{"formula": "ZnPtAs", "sg": "F-43m", "xc": "AM05", "remark": "without LO-TO splitting", "highest phonon wavenumber at q = 0 (without LO–TO splitting) [cm⁻¹]": 165}
{"formula": "NaAlSnSe4", "sg": "I-4, no. 82", "xc": "PET-OMat-S (machine-learned potential)", "E_f [eV/atom]": -0.75}
{"formula": "Lu3Pd6Ag2Au", "sg": "C2/m, no. 12", "xc": "hybrid DFT (HSE06)", "calculated bandgap energy [eV]": 0.00}
{"formula": "VMn2", "sg": "I4/mmm", "xc": "DFT (r2SCAN)", "lowest optical phonon frequency at Γ (imaginary shown as negative) [cm⁻¹]": 192.6}
{"formula": "ordered Cd0.25Hg0.75SnSe", "sg": "P3m1, no. 156", "xc": "MACE-MPA-0 (machine-learned potential)", "remark": "doubtful: it relaxed to a cell whose proportions differ from the given one's by over 8%", "B_0 [GPa]": 15}
{"formula": "NaRuPb2O6", "sg": "R3, no. 146", "xc": "DFT (PBEsol)", "shear sound speed (polycrystalline) [km s⁻¹]": 1.997, "θ_D^el [K]": 279.2}
{"formula": "RbRhS2", "sg": "R-3m, no. 166", "xc": "DFT (PBEsol)", "remark": "without LO-TO splitting", "highest phonon wavenumber at q = 0 (without LO–TO splitting) [cm⁻¹]": 323}
{"formula": "Li2BaTiO4", "sg": "I-42m", "case": "+1.5% uniaxial strain along [001]", "xc": "DFT (PBEsol)", "remark": "without LO-TO splitting", "highest phonon wavenumber at q = 0 (without LO–TO splitting) [cm⁻¹]": 714}
{"formula": "magnesium boron nitride (Mg3BN3)", "sg": "P63/m, no. 176", "case": "pressure: 12 GPa", "xc": "DFT (r2SCAN)", "unit-cell parameter a [Å]": 5.909, "lattice parameter c [Å]": 4.328, "ρ [g/cm³]": 3.192, "average nearest-neighbor distance ⟨d_NN⟩ [Å]": 1.714, "minimum first-shell distance around N [Å]": 1.485, "longest N bond length in the first coordination shell [Å]": 1.485, "lab value": "Mg3BN3 (tetragonal, high-pressure phase): density 2.8 g/cm³ (calculated from lattice parameters)"}
{"formula": "Mo3WSe12", "sg": "R-3", "xc": "PET-OMAD-S (machine-learned potential)", "shear sound speed (polycrystalline) [km s⁻¹]": 2.635, "θ_D^el [K]": 313.2}
{"formula": "Pt2RhAl", "sg": "P4/mmm", "xc": "r2SCAN-L", "density of states within about 0.2 eV of the Fermi energy [states/eV per atom]": 0.725, "Fermi velocity averaged over the Fermi surface [10⁵ m/s]": 4.713}
{"formula": "LaLuTa2O8", "sg": "C2, no. 5", "xc": "HSEsol", "calculated minimum direct energy gap [eV]": 5.732}
{"formula": "In2B4As3N3", "sg": "P3m1, no. 156", "xc": "DFT (r2SCAN)", "average volume per atom [Å³/atom]": 12.5}
{"formula": "ZnN6", "sg": "P21/c", "case": "+1.5% biaxial strain in the (100) plane", "xc": "r2SCAN+D3(BJ)", "remark": "doubtful: the differences between the cells may be largely numerical noise or rounding; without LO-TO splitting", "highest phonon wavenumber at q = 0 (without LO–TO splitting) [cm⁻¹]": 2279}
{"formula": "GaSb2BAs4", "sg": "P3m1, no. 156", "xc": "DFT (LDA)", "calculated bandgap energy [eV]": 0.00}
{"formula": "MoSTe", "sg": "Cm", "case": "-1.5% uniaxial strain along [010]", "xc": "rVV10", "elastic strain energy [meV/atom]": 2.275, "applied uniaxial stress (σ > 0 for tension) [GPa]": -2.164}